| Compound | Space group | System | Theory | Remark | Result | measured |
|---|---|---|---|---|---|---|
| palladium germanide (Pd7Ge) | Fm-3m, no. 225 | +2.4% biaxial strain in the (001) plane | r²SCAN | - | density ρ 11.31 g/cm³; nearest-neighbor distance averaged over all atoms 2.742 angstrom; shortest bond length from Ge to its first coordination sphere 2.742 angstrom; first-shell Ge bond distance (max.) 2.827 angstrom; strain perpendicular to the (001) plane -3.859 % | - |
| lanthanum iridium palladium antimonide (LaIrPdSb2) | P4/nmm, no. 129 | - | r²SCAN | - | density ρ 10.10 g/cm³; nearest-neighbor distance averaged over all atoms 2.797 angstrom; unit-cell edge length a 4.633 angstrom; lattice constant c 10.44 angstrom; Ir-site bond length averaged over the 5 nearest neighbours 2.613 angstrom | - |
| As8S9 | R-3m, no. 166 | - | r2SCAN+D3(BJ) | - | density ρ 4.202 g/cm³; nearest-neighbor distance averaged over all atoms 2.514 angstrom; unit-cell edge length a 3.603 angstrom; lattice constant c 93.65 angstrom; mean first-shell distance ⟨R⟩ for the As site 2.562 angstrom | As8S9 (alacranite, P2/c): density = 3.43 g/cm³ (calculated from cell, X-ray cell) |
| Zr-Nb-Mo compound Zr4Nb4Mo | I4/mmm, no. 139 | - | r²SCAN | - | density ρ 7.749 g/cm³; nearest-neighbor distance averaged over all atoms 2.823 angstrom; unit-cell edge length a 10.32 angstrom; lattice constant c 3.351 angstrom; Zr-site bond length averaged over the 14 nearest neighbours 3.178 angstrom | - |
| BeZn3S3Se | P3m1 | - | GGA-PBEsol | - | density ρ 4.224 g/cm³; nearest-neighbor distance averaged over all atoms 2.252 angstrom; unit-cell edge length a 3.746 angstrom; lattice constant c 12.30 angstrom; Be-site bond length averaged over the 4 nearest neighbours 2.233 angstrom | - |
| zirconium ruthenium nitride (Zr4RuN4) | I4/m, no. 87 | - | r²SCAN | - | density ρ 7.522 g/cm³; nearest-neighbor distance averaged over all atoms 2.193 angstrom; unit-cell edge length a 7.127 angstrom; lattice constant c 4.537 angstrom; Ru-site bond length averaged over the 4 nearest neighbours 2.276 angstrom | - |
| lutetium cobalt arsenide (LuCo2As2) | I4/mmm, no. 139 | - | GGA-PBEsol | - | density ρ 9.853 g/cm³; nearest-neighbor distance averaged over all atoms 2.436 angstrom; unit-cell edge length a 3.911 angstrom; lattice constant c 9.753 angstrom; Lu-site bond length averaged over the 16 nearest neighbours 3.081 angstrom | - |
| Ti-W-Cu compound Ti5WCu4 | P4/mmm, no. 123 | - | GGA-PBEsol | - | density ρ 7.806 g/cm³; nearest-neighbor distance averaged over all atoms 2.650 angstrom; unit-cell edge length a 3.109 angstrom; lattice constant c 14.90 angstrom; Cu-site bond length averaged over the 8 nearest neighbours 2.654 angstrom | - |
| yttrium arsenide (Y3As2) | R-3m, no. 166 | - | r²SCAN | - | density ρ 4.938 g/cm³; nearest-neighbor distance averaged over all atoms 2.844 angstrom; unit-cell edge length a 4.061 angstrom; lattice constant c 29.43 angstrom; As-site bond length averaged over the 6 nearest neighbours 2.865 angstrom | - |
| ordered Sn2PbS1.5Te1.5 | P3m1, no. 156 | - | r²SCAN | - | density ρ 6.540 g/cm³; nearest-neighbor distance averaged over all atoms 3.035 angstrom; unit-cell edge length a 4.348 angstrom; lattice constant c 21.22 angstrom; Pb-site bond length averaged over the 6 nearest neighbours 3.122 angstrom | - |
| Pt-Ni-Ir-Al compound Pt2NiIrAl6 | P3m1, no. 156 | - | r²SCAN | - | density ρ 8.708 g/cm³; nearest-neighbor distance averaged over all atoms 2.493 angstrom; unit-cell edge length a 4.148 angstrom; lattice constant c 10.28 angstrom; Ir-site bond length averaged over the 11 nearest neighbours 2.621 angstrom | - |
| titanium tantalum ruthenium silicide (TiTaRu2Si4) | P4mm, no. 99 | - | r²SCAN | - | density ρ 7.653 g/cm³; nearest-neighbor distance averaged over all atoms 2.556 angstrom; unit-cell edge length a 3.780 angstrom; lattice constant c 8.251 angstrom; mean first-shell distance ⟨R⟩ for the Si site 2.859 angstrom | - |
| TiRe2S4Se2 | P3m1, no. 156 | - | r2SCAN+D3(BJ) | - | density ρ 6.517 g/cm³; nearest-neighbor distance averaged over all atoms 2.439 angstrom; unit-cell edge length a 3.334 angstrom; lattice constant c 18.70 angstrom; Ti-site bond length averaged over the 6 nearest neighbours 2.526 angstrom | - |
| tantalum tungsten vanadium carbide (TaWV2C4) | C2/m, no. 12 | - | r²SCAN | - | density ρ 10.80 g/cm³; nearest-neighbor distance averaged over all atoms 2.096 angstrom; unit-cell edge length a 9.996 angstrom; unit cell dimension b 3.034 angstrom; lattice constant c 5.295 angstrom; angle between the a and c axes of the conventional cell 99.85 deg | - |
| Sc5In3 | Cmmm | - | GGA-PBEsol | - | density ρ 5.339 g/cm³; nearest-neighbor distance averaged over all atoms 2.998 angstrom; unit-cell edge length a 6.978 angstrom; unit cell dimension b 10.13 angstrom; lattice constant c 5.007 angstrom; d_min(In–any atom) 2.952 angstrom | - |
| NaClF | I4/mmm, no. 139 | - | GGA-PBEsol | - | density ρ 2.523 g/cm³; nearest-neighbor distance averaged over all atoms 2.211 angstrom; unit-cell edge length a 3.361 angstrom; lattice constant c 18.05 angstrom; Na-site bond length averaged over the 5 nearest neighbours 2.364 angstrom | - |
| VNi | Pmma | - | r²SCAN | - | density ρ 7.856 g/cm³; nearest-neighbor distance averaged over all atoms 2.479 angstrom; unit-cell edge length a 12.42 angstrom; unit cell dimension b 2.502 angstrom; lattice constant c 4.474 angstrom; d_min(Ni–any atom) 2.476 angstrom | - |
| Ta-Fe compound Ta7Fe6 | R-3m, no. 166 | - | GGA-PBEsol | - | density ρ 14.48 g/cm³; nearest-neighbor distance averaged over all atoms 2.541 angstrom; unit-cell edge length a 4.890 angstrom; lattice constant c 26.61 angstrom; Fe-site bond length averaged over the 12 nearest neighbours 2.658 angstrom | - |
| CoPd4NiSn2 | Amm2 | - | GGA-PBEsol | - | density ρ 11.01 g/cm³; nearest-neighbor distance averaged over all atoms 2.701 angstrom; unit-cell edge length a 4.439 angstrom; unit cell dimension b 5.507 angstrom; lattice constant c 9.634 angstrom; Co-site bond length averaged over the 12 nearest neighbours 2.742 angstrom | - |
| Sn3As2Se3Te3 | C2/m | - | r²SCAN | - | density ρ 6.082 g/cm³; nearest-neighbor distance averaged over all atoms 2.783 angstrom; unit-cell edge length a 13.26 angstrom; unit cell dimension b 5.994 angstrom; lattice constant c 8.202 angstrom; angle between the a and c axes of the conventional cell 109.4 deg | - |
| potassium cobalt telluride (K2CoTe2) | Ibam, no. 72 | spins alternating (010) planes | GGA-PBEsol | - | density ρ 3.986 g/cm³; nearest-neighbor distance averaged over all atoms 2.908 angstrom | - |
| InAl4BN6 | Cm, no. 8 | - | r²SCAN | - | density ρ 4.189 g/cm³; nearest-neighbor distance averaged over all atoms 1.797 angstrom; unit-cell edge length a 16.01 angstrom; unit cell dimension b 3.111 angstrom; lattice constant c 5.351 angstrom; angle between the a and c axes of the conventional cell 109.1 deg | - |
| lanthanum iron mercury oxide (La2FeHgO6) | R-3, no. 148 | - | r²SCAN | - | density ρ 7.737 g/cm³; nearest-neighbor distance averaged over all atoms 2.065 angstrom; unit-cell edge length a 5.897 angstrom; lattice constant c 13.47 angstrom; Hg-site bond length averaged over the 6 nearest neighbours 2.312 angstrom | - |
| iron nickel platinum germanide (Fe2NiPtGe8) | Immm, no. 71 | - | GGA-PBEsol | - | density ρ 7.486 g/cm³; nearest-neighbor distance averaged over all atoms 2.304 angstrom; unit-cell edge length a 6.331 angstrom; unit cell dimension b 8.132 angstrom; lattice constant c 8.156 angstrom; Pt-site bond length averaged over the 6 nearest neighbours 2.447 angstrom | - |
| calcium indium antimonide (CaIn2Sb) | P4/mmm, no. 123 | - | r²SCAN | - | density ρ 5.989 g/cm³ | - |
| Pd-Ni-In compound Pd2NiIn4 | R-3m, no. 166 | - | r²SCAN | - | density ρ 8.576 g/cm³; nearest-neighbor distance averaged over all atoms 2.656 angstrom; unit-cell edge length a 4.149 angstrom; lattice constant c 28.48 angstrom; mean first-shell distance ⟨R⟩ for the In site 2.807 angstrom | - |
| Lu2AsTe | P6_3/mmc, no. 194 | - | GGA-PBEsol | - | density ρ 9.482 g/cm³; nearest-neighbor distance averaged over all atoms 2.830 angstrom; unit-cell edge length a 4.038 angstrom; lattice constant c 13.70 angstrom; Lu-site bond length averaged over the 6 nearest neighbours 2.899 angstrom | - |
| manganese copper telluride (MnCu3Te4) | P-43m, no. 215 | - | GGA-PBEsol | - | density ρ 6.632 g/cm³; nearest-neighbor distance averaged over all atoms 2.531 angstrom; unit-cell edge length a 5.742 angstrom; mean first-shell distance ⟨R⟩ for the Cu site 2.572 angstrom | - |
| V-Ir compound V3Ir2 | P4/mmm, no. 123 | - | GGA-PBEsol | - | density ρ 13.40 g/cm³; nearest-neighbor distance averaged over all atoms 2.587 angstrom; unit-cell edge length a 2.795 angstrom; lattice constant c 17.05 angstrom; Ir-site bond length averaged over the 8 nearest neighbours 2.644 angstrom | - |
| Cd5MnPt6 | Immm | - | r²SCAN | - | density ρ 14.83 g/cm³; nearest-neighbor distance averaged over all atoms 2.790 angstrom; unit-cell edge length a 4.193 angstrom; unit cell dimension b 7.616 angstrom; lattice constant c 12.54 angstrom; Cd-site bond length averaged over the 12 nearest neighbours 2.880 angstrom | - |
| Mn3FeV2Al2 | Fmmm | - | GGA-PBEsol | doubtful | density ρ 6.695 g/cm³; nearest-neighbor distance averaged over all atoms 2.467 angstrom; unit-cell edge length a 5.827 angstrom; unit cell dimension b 7.966 angstrom; lattice constant c 8.047 angstrom; V-site bond length averaged over the 12 nearest neighbours 2.594 angstrom | - |
| Au-Cu-Ag compound AuCu2Ag | I-4m2, no. 119 | - | r²SCAN | - | density ρ 12.35 g/cm³; nearest-neighbor distance averaged over all atoms 2.693 angstrom; unit-cell edge length a 3.808 angstrom; lattice constant c 8.012 angstrom; Ag-site bond length averaged over the 12 nearest neighbours 2.740 angstrom | - |